First-principles data

Crystal, Space group, System, Functional, Remark, Result
tetragonal SrMg₅, P4/mmm, "K substituting for Sr (KSr), 1 in 9", MGGAC, doubtful, density of states within about 0.4 eV of the Fermi level 0.399 states/eV per atom
monoclinic Tl₃CdSb, P2₁/m, -, PBEsol, -, density of states within about 0.4 eV of the Fermi level 0.431 states/eV per atom; highest zone-centre vibration of the computed cell 90.77 cm⁻¹
tetragonal MnPtCu₂, I4/mmm, "Ga substituting for Cu (GaCu), 6.25% Ga", HSEsol, -, density of states within about 0.4 eV of the Fermi level 0.258 states/eV per atom; spin polarisation near the Fermi level -16.47 %; net spin moment of the cell 35.38 μB; largest spin moment on one atom 4.285 μB
rhombohedral Sc₅N₄, R3̄m, "P substituting for N (PN) (site 1 of 2), 6.25% P", HLE17, -, density of states within about 0.4 eV of the Fermi level 0.365 states/eV per atom
TiAg2Cu3Al4, Cm, "neutral B interstitial, 30-atom cell", r²SCAN, -, density of states within about 0.4 eV of the Fermi level 0.430 states/eV per atom
rhombohedral Sc₂Rh₄ZnSn, R3̄m, "Al substituting for Zn (AlZn), 1 in 4", r2SCAN+rVV10, -, density of states within about 0.4 eV of the Fermi level 0.390 states/eV per atom
alpha-titanium, P6₃/mmc, "substitutional Au (AuTi), 1 in 36", HSE06, -, density of states within about 0.4 eV of the Fermi level 0.704 states/eV per atom
tetragonal Pd₅ZnSe, P4/mmm, -, MS0, -, density of states within about 0.4 eV of the Fermi level 0.344 states/eV per atom
rhombohedral TaS₂ (tantalum disulphide), R3̄m, -, HISS, -, density of states within about 0.4 eV of the Fermi level 0.351 states/eV per atom
trigonal TaGe₂ (tantalum digermanide), P3₂12, "Li substituting for Ge (LiGe), 1 in 18", HSE03, -, density of states within about 0.4 eV of the Fermi level 0.254 states/eV per atom
monoclinic ordered MnAl₀.₇₅Ga₂.₂₅, P2/m, -, PBEsol, -, density of states within about 0.4 eV of the Fermi level 0.399 states/eV per atom; spin polarisation near the Fermi level 12.53 %; largest spin moment on one atom 0.959 μB; energy of mixing from MnGa3 and MnAl3 in the P42/mnm structure 12.32 meV/atom
orthorhombic TiIrGe, Pnma, -, LDA, -, density of states within about 0.4 eV of the Fermi level 0.686 states/eV per atom
ScNi9In2, R-3m, "Lu substituting for Sc, 1 in 4", r²SCAN, -, density of states within about 0.4 eV of the Fermi level 0.927 states/eV per atom; spin polarisation near the Fermi level -39.95 %; net spin moment of the cell 12.5 μB; largest spin moment on one atom 0.474 μB
ScZrSnC, P-6m2, -, revTPSS, -, density of states within about 0.4 eV of the Fermi level 0.356 states/eV per atom
orthorhombic Rh₃Zn₂Al, Cmmm, -, HSE06, -, density of states within about 0.4 eV of the Fermi level 0.267 states/eV per atom
hexagonal YbCd₂, P6₃/mmc, "neutral Cd vacancy (VCd) (12-fold site), 36-atom cell", N12, -, density of states within about 0.4 eV of the Fermi level 0.480 states/eV per atom
monoclinic Y₂RhSi₂, C2/m, "neutral Rh vacancy (VRh), 30-atom cell", r²SCAN, -, density of states within about 0.4 eV of the Fermi level 0.587 states/eV per atom
monoclinic IrPd₃Ni₄Si₈, Cm, "neutral H interstitial (Hᵢ), 32-atom cell", HSE06, -, density of states within about 0.4 eV of the Fermi level 0.220 states/eV per atom
Ti3Te, Pm-3n, -, SG4, -, density of states within about 0.4 eV of the Fermi level 1.344 states/eV per atom
Hf3NbMo2N6, R3, "W substituting for Nb, 1 in 4", r2SCAN+SOC, -, density of states within about 0.4 eV of the Fermi level 0.252 states/eV per atom
trigonal Zr₂Ni₁₂Si₇, P3̄, "Sb substituting for Si (SbSi) (6-fold site), 1 in 14", PBEsol, -, density of states within about 0.4 eV of the Fermi level 0.541 states/eV per atom
trigonal Au₃In₄Sn₂, P3̄m1, "neutral native Sn interstitial (Snᵢ), 36-atom cell", PBEsol, -, density of states within about 0.4 eV of the Fermi level 0.363 states/eV per atom
antiperovskite Ca₃TlN, -, "neutral native Ca interstitial (Caᵢ), 40-atom cell", r2SCAN+D3(BJ), -, density of states within about 0.4 eV of the Fermi level 0.610 states/eV per atom
monoclinic Ta₁₁Nb, C2/m, "neutral Ta vacancy (VTa) (site 3 of 5), 36-atom cell", LDA, -, density of states within about 0.4 eV of the Fermi level 1.294 states/eV per atom